HSE06 run on In3NAs2 [P3m1], on the lattice of In3NP2 finished: calculated band gap = 0.00 eV
r²SCAN run on Hf4BN3 [Pm-3m] finished: νH = 0.215, speed of sound (longitudinal, polycrystalline) = 6.149 km/s, transverse sound velocity vt of the polycrystalline aggregate = 3.705 km/s, elastic Debye temperature θD = 532.6 K
PET-OMat-S (machine-learned potential) run on VInO2 [R-3m] finished: C44 = 34.54 GPa, νH = 0.356, speed of sound (longitudinal, polycrystalline) = 5.259 km/s, transverse sound velocity vt of the polycrystalline aggregate = 2.483 km/s, elastic Debye temperature θD = 347.6 K
r²SCAN run on YKS2 [P6_3/mmc] (remark: without LO-TO splitting) finished: highest phonon wavenumber at q = 0 (without LO–TO splitting) = 317 cm⁻¹
HSE03+SOC run on TiZrSi [Ima2] finished: calculated band gap = 0.00 eV
r²SCAN run on KSbO2 [C2/c] finished: volume per atom = 18.8 Å3/atom
r²SCAN+SOC run on Zn3STe2 [P6_3mc] finished: volume per atom = 25.5 Å3/atom
PBEsol run on Sn5SSe3Te [R3m], -0.75% uniaxial strain along [0001] finished: elastic strain energy = 0.257 meV atom⁻¹, uniaxial stress σ (positive in tension) = -0.382 GPa